Calculated properties

Task: estimate the r2SCAN+rVV10 result for Rb2CaI2Br2 (I4/mmm).
Answer: magnitude of C$_Q$(Ca) 0.589 MHz, highest NQR transition frequency for Ca 0.126 MHz, V$_{zz}$(I) 5.63 ×10²¹ V/m², quadrupole asymmetry parameter for iodine 0.00, magnitude of C$_Q$(I) 93.7 MHz and highest NQR transition frequency for I 28.1 MHz